Computed values

Task: estimate the LDA result for MgIr2N6 in #65 (using the MgIr2O6 cell parameters).
Answer: mean density of states in a window of roughly ±0.4 eV centred on EF 0.583 states/eV per atom

Q: What does r2SCAN give for Pd4CdAg2 in #71?
A: The mean atomic volume is 16.1 A^3/atom.

Q: What does PBEsol give for Co5Pd4Ni in #156 (under uniaxial strain of +2% in the [1-100] direction) (remark: doubtful)?
A: The net magnetization is 1.09 μ_B/atom.

Q: What does r²SCAN+rVV10 give for ordered NbS0.5Se0.5Te in #156 (+0.5% (0001) biaxial strain)?
A: The computed band gap is 0.00 eV.

Task: estimate the HSE06 result for Li2CdSiS2Se2 in #42 (remark: doubtful).
Answer: hole eff. mass (directional harmonic avg.) 0.962 m0

Task: estimate the HSE06 result for Fe3As2O8 in P-1 (-1% biaxial strain in the (001) plane).
Answer: longest As–X distance (X = first-shell neighbor) 1.698 Å and out-of-plane strain ε⊥ for the (001) orientation 0.916 %

Task: estimate the TPSS result for W4IrPt3 in #42.
Answer: mean density of states in a window of roughly ±0.2 eV centred on EF 0.556 states/eV per atom

Q: What does r2SCAN give for ordered Hf0.5Zr0.25Ti0.25Si in #6?
A: The formation energy per atom is -0.86 eV/atom.